glassy HfO$_{2}$-doped ZrO$_{2}$ (20 mol% HfO$_{2}$); r²SCAN+rVV10 (remark: a learned potential made the glass; this method failed its lab check; its conductivities tend to be low); Allen–Feldman κ at 100 K 0.474 W m-1 K-1; Allen–Feldman κ at 150 K 0.678 W m-1 K-1; Allen–Feldman κ at 200 K 0.825 W m-1 K-1; Allen–Feldman κ at 250 K 0.927 W m-1 K-1; Allen–Feldman κ at 400 K 1.09 W m-1 K-1; Allen–Feldman κ at 500 K 1.14 W m-1 K-1
amorphous Sb20As10Se53Te17; r²SCAN+rVV10 (remark: a learned potential made the glass; this method failed its lab check; its conductivities tend to be low); Allen–Feldman κ at 100 K 0.141 W m-1 K-1; Allen–Feldman κ at 150 K 0.148 W m-1 K-1; Allen–Feldman κ at 200 K 0.151 W m-1 K-1; Allen–Feldman κ at 250 K 0.152 W m-1 K-1; Allen–Feldman κ at 400 K 0.154 W m-1 K-1; Allen–Feldman κ at 500 K 0.154 W m-1 K-1
amorphous In75Sn15Ga10 oxide; r²SCAN+rVV10 (remark: a learned potential made the glass; this method failed its lab check; its conductivities tend to be low); Allen–Feldman κ at 100 K 0.451 W m-1 K-1; Allen–Feldman κ at 150 K 0.594 W m-1 K-1; Allen–Feldman κ at 200 K 0.694 W m-1 K-1; Allen–Feldman κ at 250 K 0.762 W m-1 K-1; Allen–Feldman κ at 400 K 0.867 W m-1 K-1; Allen–Feldman κ at 500 K 0.897 W m-1 K-1
glassy SiO$_{2}$–SrO–ZrO$_{2}$–Al$_{2}$O$_{3}$ (58.8 mol% SiO$_{2}$, 22.7 mol% SrO, 15.5 mol% ZrO$_{2}$, 3.1 mol% Al$_{2}$O$_{3}$); r²SCAN+rVV10 (remark: a learned potential made the glass; this method failed its lab check; its conductivities tend to be low); Allen–Feldman κ at 600 K 0.800 W m-1 K-1
amorphous Zr85La15 oxynitride with 20% N; r²SCAN+rVV10 (remark: a learned potential made the glass; this method failed its lab check; its conductivities tend to be low); Allen–Feldman κ at 100 K 0.456 W m-1 K-1; Allen–Feldman κ at 150 K 0.640 W m-1 K-1; Allen–Feldman κ at 200 K 0.769 W m-1 K-1; Allen–Feldman κ at 250 K 0.857 W m-1 K-1; Allen–Feldman κ at 400 K 0.993 W m-1 K-1; Allen–Feldman κ at 500 K 1.03 W m-1 K-1
amorphous Si56Mg32Y12 oxide; r²SCAN+rVV10 (remark: a learned potential made the glass; this method failed its lab check; its conductivities tend to be low); Allen–Feldman κ at 100 K 0.443 W m-1 K-1; Allen–Feldman κ at 150 K 0.625 W m-1 K-1; Allen–Feldman κ at 200 K 0.749 W m-1 K-1; Allen–Feldman κ at 250 K 0.836 W m-1 K-1; Allen–Feldman κ at 400 K 0.983 W m-1 K-1; Allen–Feldman κ at 500 K 1.03 W m-1 K-1
amorphous Ta91Hf9 oxide; r²SCAN+rVV10 (remark: a learned potential made the glass; this method failed its lab check; its conductivities tend to be low); Allen–Feldman κ at 600 K 0.807 W m-1 K-1
glassy SnO$_{2}$-ZnO-In$_{2}$O$_{3}$ (molar ratio 80:14.7:5.3); r²SCAN+rVV10 (remark: a learned potential made the glass; this method failed its lab check; its conductivities tend to be low); Allen–Feldman κ at 600 K 0.959 W m-1 K-1
glassy Si$_{22}$Se$_{78}$ (at.%); r²SCAN+rVV10 (remark: a learned potential made the glass; this method failed its lab check; its conductivities tend to be low); Allen–Feldman κ at 100 K 0.115 W m-1 K-1; Allen–Feldman κ at 150 K 0.124 W m-1 K-1; Allen–Feldman κ at 200 K 0.130 W m-1 K-1; Allen–Feldman κ at 250 K 0.133 W m-1 K-1; Allen–Feldman κ at 400 K 0.138 W m-1 K-1; Allen–Feldman κ at 500 K 0.139 W m-1 K-1
glassy SnO$_{2}$-In$_{2}$O$_{3}$ (molar ratio 81:19); r²SCAN+rVV10 (remark: a learned potential made the glass; this method failed its lab check; its conductivities tend to be low); Allen–Feldman κ at 100 K 0.436 W m-1 K-1; Allen–Feldman κ at 150 K 0.581 W m-1 K-1; Allen–Feldman κ at 200 K 0.682 W m-1 K-1; Allen–Feldman κ at 250 K 0.754 W m-1 K-1; Allen–Feldman κ at 400 K 0.865 W m-1 K-1; Allen–Feldman κ at 500 K 0.898 W m-1 K-1
glassy Al$_{2}$O$_{3}$–TiO$_{2}$–HfO$_{2}$ (29 mol% Al$_{2}$O$_{3}$, 38.7 mol% TiO$_{2}$, 32.3 mol% HfO$_{2}$); r²SCAN+rVV10 (remark: a learned potential made the glass; this method failed its lab check; its conductivities tend to be low); Allen–Feldman κ at 600 K 1.25 W m-1 K-1
glassy C$_{23}$H$_{25}$Si$_{52}$ (2.187 g/cm3); r²SCAN+rVV10 (remark: a learned potential made the glass; this method failed its lab check; its conductivities tend to be low); Allen–Feldman κ at 100 K 0.325 W m-1 K-1; Allen–Feldman κ at 150 K 0.462 W m-1 K-1; Allen–Feldman κ at 200 K 0.555 W m-1 K-1; Allen–Feldman κ at 250 K 0.617 W m-1 K-1; Allen–Feldman κ at 400 K 0.714 W m-1 K-1; Allen–Feldman κ at 500 K 0.744 W m-1 K-1